Formula & Space group & Case & Theory & Remark & Result \\
\hline
gas-phase reaction MgCp2(OMe2) → MgCp2 + Me2O & - & - & ωB97M(2)//PBE0-D3(BJ) & not checked against measurements & bond dissociation enthalpy, ΔH_298 19.9 kJ mol⁻¹ \\
the gas-phase dissociation MnO2Cl⁺ → MnO2 + Cl⁺ & - & - & ωB97M-V//ωB97X-D3(BJ) & not checked against measurements; the double hybrid and the other functionals disagree; spin-contaminated & fragmentation energy at 0 K 4.91 eV \\
InGaZnO$_{4}$ in the amorphous state & - & O atom (neighbours Ga at 1.85 Å (which has 3 O), Ga at 1.89 Å (4 O), In at 2.13 Å (6 O); 3.24 Å from the defect) at an O vacancy (charge +1; the missing O was bonded to 2 Ga and 1 Zn; nearest metals Ga at 2.3 Å, Zn at 2.7 Å, Ga at 3.2 Å, Ga at 3.3 Å and Zn at 3.5 Å) & r²SCAN & a learned potential made the glass; this form is never the stable one in HSE06 & site-projected s spin magnetisation (PAW sphere) 0.005 electrons; p spin population ρ$_{p}$ inside the atom's PAW sphere 0.053 electrons \\
reaction Ir(C2H4)(Cp)* → Ir(Cp)* + C2H4* on Ir(111) & - & - & r2SCAN+rVV10//rev-vdW-DF2 & the same calculation in rev-vdW-DF2 missed its lab check; the barrier may be far too high, as the path may not begin at the reactant's lowest pose & activation energy (E$_{a}$) relative to the adsorbed reactant state 1.09 eV \\
gas-phase dissociative electron attachment e⁻ + EtCpH → C5H5⁻ (SMILES [C]1=CC=CC1) + C2H5 & - & parent molecule: 1-ethylcyclopentadiene & ωB97M-V//ωB97X-D3(BJ) & not checked against measurements & thermochemical threshold E$_{th}$(0 K) 3.29 eV \\
a-SiO$_{2}$ with a surface OH coverage of 4.1 per nm² & - & reaction O-H* + RuO4 → O-RuO3(OH)* at a full inhibitor layer of acetic acid (bound by AcOH + OH* → C2H3O2* + H2O; 3.4 per nm²), surface cell area 1.45 nm², p = 10 Pa & transition-state theory on rev-vdW-DF2//r2SCAN+rVV10 & not checked against measurements; one patch of a glass that a learned potential made; the slab has a lower form; with estimated vibrations & log10[k(250 °C)/s⁻¹] for the adsorbed precursor state reacting -4.6 \\
Lu5Pt3 & P63/mcm & r2SCAN structure & PBEsol + Boltzmann transport with a constant mean free path & the same calculation in r2SCAN missed its lab check & apparent charge-carrier density from the modulus of the mean Hall constant at 295 K 8.36 ×10²² cm⁻³; μ$_{H}$(295 K) per nm of mean free path 0.392 cm²/Vs \\
the gas-phase dissociative ionization e⁻ + HfCl4(NCMe) → HfCl4⁺ + MeCN + 2 e⁻ & - & NCMe: acetonitrile & B2GP-PLYP-D3(BJ)//ωB97X-D3(BJ) & not checked against measurements & thermochemical threshold E$_{th}$(0 K) 12.22 eV \\